[LDA] polar orthorhombic (Pca21) ZrO2 with Ba on 3.12% of the cation sites and compensating vacancies on 1.56% of the O sites, (001)-oriented film at -1% biaxial strain, single Zr31BaO63 special quasirandom structure (remark: not checked against measurements): mean static permittivity (at fixed strain) = 24.1, static permittivity normal to the film (at fixed strain) = 26.5, mean optical permittivity = 5.47, static permittivity along the long axis a (at fixed strain) = 20.9, static permittivity along b (at fixed strain) = 25.0, static permittivity along the polar axis c (at fixed strain) = 26.5
[r²SCAN] hexagonal Os (osmium) (P63/mmc, hexagonal), interstitial oxygen diffusion, rate-limiting transition state for 3D diffusion, O adjacent to 4 Os: shortest O-Os distance = 1.88 Å, distance of O from the nearest ideal Os site = 1.56 Å, length of O's hop = 1.59 Å
[r²SCAN] one additional Li atom in an amorphous SiOₓ network with x = 1.75, in charge state +1, mean value across supercells (remark: the glass is a bond-switching model): net spin moment (at the transition state of migration) = 0 μB, distance from Li to its nearest atom (at the transition state of migration) = 1.90 Å, strain energy of the glass (at the transition state of migration) = 0.70 eV
[HSE06 ΔSCF on r2SCAN geometries] a-Ga-Zn-O (cation ratio Ga:Zn = 1:1), Ga atom (with a share of the trapped electrons; neighbours O at 1.93, 1.94 and 1.95 Å; nearest metal Zn at 2.51 Å; 1.57 Å from the defect) at an O vacancy (charge 0; the missing O was bonded to 2 Ga and 1 Zn; nearest metals Zn at 1.6 Å, Ga at 1.6 Å, Ga at 2.7 Å, Zn at 3.7 Å and Ga at 3.7 Å) (remark: not checked against measurements; a learned potential made the glass): core-level Ga 2p binding-energy shift (relative to its element's mean in the defect-free film) = -0.56 eV
[RPBE on r2SCAN+rVV10 geometries] Ca adatom on a free-standing 1H-MoS2 monolayer with a V_S2 column vacancy (top and bottom S of the same column missing) (remark: the same calculation in r2SCAN+rVV10 missed its lab check): binding energy (at its deepest site, against the free atom, positive if bound) = 2.83 eV, energy relative to the free atom (at the transition state for passing through) = 3.38 eV, energy relative to an adatom on the pristine sheet (at its deepest site) = -2.08 eV, energy relative to an adatom on the pristine sheet (at the transition state for passing through) = 4.13 eV
[optB88-vdW//r2SCAN+rVV10] bare W(110) slab, reaction Hf(NMe2)4 → Hf(NMe2)3* + NMe2* (Hf(NMe2)4 = tetrakis(dimethylamido)hafnium) at a full inhibitor layer of methoxytrimethylsilane (bound by SiMe3(OMe) → SiC4H11O* + ½ H2; 2.7 per nm²), 1.48 nm² of surface per supercell (remark: not checked against measurements; the inhibitors move aside, over an unknown barrier): transition-state energy (relative to the separated reactants) = 1.55 eV, activation barrier (from the adsorbed state) = 2.35 eV, shift of the transition-state energy by the inhibitor (inhibited less uninhibited surface, each at its best site) = 4.52 eV, reaction energy (from the separated reactants to the adsorbed products) = 0.25 eV
[PBEsol on rescaled r2SCAN geometries] orthorhombic TiSi (titanium monosilicide) (Pnma, orthorhombic), freestanding 0.18-nm-thick (010)-oriented thin film, 1-atomic-layer slab, [001] transport direction, 300 K (remark: not checked against measurements; partly reconstructed from the ideal cut; functionals differ widely on its moments; gapped, so only thermal carriers conduct and the value is very unsure): ballistic conductance per width = 0.0413 G₀/nm, ballistic conductance per cross-sectional area = 0.0177 ×10¹⁵ S/m², ratio to the bulk's ballistic conductance per area = 0.0722, ratio to the bulk's conductivity (at the same constant relaxation time) = 0.0427
[r2SCAN+rVV10] a shorted capacitor of polar (Pca21) Hf0.5Zr0.5O2 (001) on W(110) and under Mo(110), 8 cation planes thick, ordered alloy, bcc W and bcc Mo strained to fit the film, abrupt single-domain model, polarization counted from cubic fluorite, polarized away from the top interface, at the interface that the polarization points away from (remark: not checked against measurements): areal density of contacts from the film's O to the electrode's Mo = 18.9 per nm², shortest length of contacts from the film's O to the electrode's Mo = 2.06 Å, mean length of contacts from the film's O to the electrode's Mo = 2.18 Å, areal density of contacts from the film's Hf to the electrode's Mo = 12.6 per nm², shortest length of contacts from the film's Hf to the electrode's Mo = 2.95 Å, mean length of contacts from the film's Hf to the electrode's Mo = 3.42 Å
[ωB97M-V//ωB97X-D3(BJ)] gas-phase dissociative electron attachment e⁻ + ZnMe(NiPr2) → Zn(NiPr2) + CH3⁻ (remark: not checked against measurements): thermochemical threshold energy at 0 K = 3.26 eV
[transition-state theory on ωB97M-V with Lindemann falloff] gas-phase reaction SiClI3 → SiClI + I2 (remark: this method missed its lab check on main-group rates; spin-contaminated): log10 of the rate constant in s⁻¹ (300 °C, in 100 Pa of N2) = -13.9
[LAK + Boltzmann transport with a constant relaxation time] tetragonal Ni12P5, relaxed using the r2SCAN functional (remark: the same calculation in r2SCAN missed its lab check on Hall coefficients for a constant mean free path): ordinary weak-field Hall coefficient at 295 K (negative if electron-like) (field along a) = 4.36 ×10⁻¹⁰ m³/C, ordinary weak-field Hall coefficient at 295 K (negative if electron-like) (field along c) = 0.299 ×10⁻¹⁰ m³/C, ordinary weak-field Hall coefficient at 295 K (negative if electron-like) (averaged over directions) = 3.01 ×10⁻¹⁰ m³/C
[vdW-DF2] N atom adsorbed on the clean Mo(110) surface, coverage of 0.89 nm⁻² (remark: the same calculation in r2SCAN+rVV10 missed its lab check): adsorption energy (negative if bound) = -6.57 eV, adsorption energy (against half a free N2 molecule) = -1.45 eV
[LAK on r2SCAN geometries] non-crystalline In–Ga–Zn oxide with [In]:[Ga]:[Zn] = 4:1:1, O atom (bonded to 2 In and 2 Ga at 1.90 to 2.27 Å), quenched structure 4, no defects (remark: such values missed their lab check; a learned potential made the glass): quadrupole coupling C_Q of ¹⁷O = 4.03 MHz
[ωB97M-V//ωB97X-D3(BJ)] gaseous IrBr4, name: iridium tetrabromide (remark: a ground state's spin is unsure; spin-contaminated): Br 4p share of the orbital emptied by vertical ionization = 51 %, Ir 5d share of the orbital emptied by vertical ionization = 46 %, root-mean-square radius of the orbital emptied by vertical ionization = 2.0 Å
[ωB97M-V//ωB97X-D3(BJ)] the gas-phase dissociative electron attachment e⁻ + 1-C4H8 → CH2CHCH2CH2 + H⁻, parent molecule: 1-butene (remark: not checked against measurements): thermochemical threshold energy at 0 K = 3.53 eV
[GGA-PBEsol] polar orthorhombic (Pca21) ZrO2 with Sm on 12.5% of the cation sites and compensating vacancies on 3.12% of the O sites, stress-free, one Zr28Sm4O62 SQS, monodomain, 1 = long axis, 3 = polarization direction with fluorite as the nonpolar reference (remark: not checked against measurements; a more distorted form of the stress-free polar phase is lower): elastic constant C11 = 315 GPa, elastic constant C22 = 345 GPa, elastic constant C33 = 361 GPa, elastic constant C23 = 134 GPa, elastic constant C13 = 120 GPa, elastic constant C12 = 136 GPa
[RPBE//rev-vdW-DF2] reaction CH2NCH* → CH2N* + CH* on Mo/Si-terminated tetragonal MoSi2(110): activation barrier from the adsorbed reactant = 0.91 eV
[B2GP-PLYP-D3(BJ)//ωB97X-D3(BJ)] the gas-phase dissociation HfCl3(OCH2CF3) → HfCl3 + OCH2CF3 (remark: not checked against measurements): bond dissociation energy at 0 K = 5.50 eV
[HSE06] diamond cubic silicon, bismuth–vacancy pair (Bi_Si–V_Si), in the most stable geometry along its diffusion pathway (remark: the same calculation in r2SCAN missed its lab check): relaxation volume (charge -1, Fermi level at the valence band top) = -2.0 Å³, relaxation volume (charge -1, Fermi level at the conduction band bottom) = 0.9 Å³
[r2SCAN-D4//ωB97X-D3(BJ)] gas-phase dissociation TiCp(OMe)3 → Ti(OMe)3 + Cp (remark: not checked against measurements): bond dissociation energy at 0 K = 3.07 eV
[rev-vdW-DF2] one zinc atom on free-standing monolayer 1H-TaS2 with oxygen in place of one sulfur of the upper face (remark: the same calculation in r2SCAN+rVV10 missed its lab check): binding energy (at its deepest site, against the free atom, positive if bound) = 0.83 eV, energy relative to the free atom (at the transition state for passing through) = 2.37 eV, energy relative to bulk Zn (at its deepest site) = 0.27 eV, energy relative to bulk Zn (at the transition state for passing through) = 3.48 eV, energy relative to an adatom on the pristine sheet (at its deepest site) = -0.04 eV, energy relative to an adatom on the pristine sheet (at the transition state for passing through) = 3.16 eV
[rev-vdW-DF2] SiHOCH(CH2N(CH3)2)(CH3)/Ni(111): O-Si bond length within the adsorbate = 1.65 Å, Si-H bond length within the adsorbate = 1.72 Å
[r2SCAN+rVV10//rev-vdW-DF2] the reaction cyclo[CH2CH2CHCHCH]* → CpH* + H* on N-terminated ε-TaN(10-11) (remark: the same calculation in rev-vdW-DF2 missed its lab check; the barrier may be too low, as DFT didn't follow the whole path): activation barrier from the adsorbed reactant = 0.92 eV
[r2SCAN on r2SCAN+rVV10 geometries] clean RuAl(110) surface, C atom (bonded to H and 2 C, and to Ru of the surface; one of 2 alike) of intact adsorbed (2,4-dimethylpentadienyl)(ethylcyclopentadienyl)ruthenium, surface coverage 1.00 nm⁻² (remark: partly dissociated, with a bond stretched by over 18%): Bader charge of C (ground state) = -0.22 e, Bader charge of C (with the core hole, counting its charge) = -1.21 e, adsorbate's gain of Bader electrons with the core hole (which overstates the charge transfer) = 0.86, range of the initial-state C 1s shifts over the like atoms (highest less lowest) = 0.06 eV
[rev-vdW-DF2//r2SCAN+rVV10] (100)-oriented LiF surface, reaction Li(PMe3)* + F* → Li vacancy + LiF(PMe3)(g) at a top Li atom (originally bonded to 5 F), periodic surface cell, 1.18 nm² in area (remark: not checked against measurements): desorption energy of the etch product = 3.47 eV
[r²SCAN] O interstitial in amorphous In-Zn-O (In:Zn = 1:3), charge -1, with O bonded to Zn at 1.98 Å, Zn at 1.99 Å, Zn at 2.03 Å, In at 2.37 Å (remark: a learned potential made the glass): Bader charge of that O = -1.22 e
[HSE06] wurtzite ZnO (P63mc), Cu on Zn's site, in its lowest form at each charge (remark: not checked against measurements): relaxation volume (charge 0) = -0.2 Å³, slope of the formation energy with tensile biaxial strain in the (001) plane (charge 0) = -18 meV/%, slope of the formation energy with tensile strain under uniaxial stress along [100] (charge 0) = -5 meV/%
[r²SCAN] bixbyite In2O3 (Ia-3), Au on In's site, charge +2, on the In site with 6 O at 2.18 Å (remark: such values missed their lab check): initial-state O 1s binding-energy shift from the perfect crystal (mean over 6 atoms 2.0 Å from the defect's centre) = 1.78 eV
[ωB97M-V/SMD//B3LYP-D4] W–O bond cleavage in WO2(OH)-OWO2OH (WO3 cluster model) by two HF molecules in aqueous solution, microsolvated by 3 additional H2O, c(preassociated etchant) = 1 mol/L, entering ligand first adds to the metal center (remark: this method missed its lab check; includes the metal's uptake of water; the metal may hold too few waters; forms with a further bridge, which can be much lower, were left out): electronic energy of the reactant complex relative to the separated reactants = -58.9 kJ/mol, electronic energy of the first transition state relative to the separated reactants (W-F forms) = -61.9 kJ/mol, electronic energy of the first intermediate relative to the separated reactants (with the bond whole and a new group other than water on the metal) = -123.1 kJ/mol, electronic energy of the second transition state relative to the separated reactants (3 H transfers) = -81.1 kJ/mol, electronic energy of the second intermediate relative to the separated reactants (with the bond whole and a new group other than water on the metal) = -102.2 kJ/mol, electronic energy of the product complex relative to the separated reactants = -82.5 kJ/mol
[ωB97X-D3(BJ)] gaseous GaF2I⁻, doublet, anion of: difluoroiodogallium: Ga-F distance (center to ligand) = 1.818 Å, Ga-I distance = 2.629 Å, F-Ga-F angle = 106 degrees, F-Ga-I angle = 108 degrees
[r²SCAN] S at the Mo/β-Si3N4 coincidence phase boundary, (110) plane of Mo against (0001) plane of β-Si3N4, solute at an Mo site, 1.2 Å from the interface plane, 1.05 nm² of interface per solute atom, matching 15:2 surface unit cells, rotated 19.5°, Si3N4 at 3.6% and 1.5% strain (remark: not checked against measurements; an idealized interface, with no sites tried inside the Si3N4): segregation energy from a substitutional site in bulk Mo (negative if bound) = -1.78 eV
[DD-PBE0 on HSE06 geometries] monoclinic hafnium oxide, sulfur atom occupying an oxygen lattice site (S_O), charge -1, spin 1/2, on the O site with 3 Hf at a mean 2.08 Å, about C1 symmetry, nucleus: S with 3 Hf at 2.37 to 2.52 Å and 2 O at 2.66 to 2.70 Å, part of the defect, 2.39 Å from the atom with the most spin (remark: the isotropic part lacks core polarization): isotropic ³³S hyperfine coupling a = -3.54 MHz, axial ³³S hyperfine coupling b (A∥ = a + 2b) = -0.20 MHz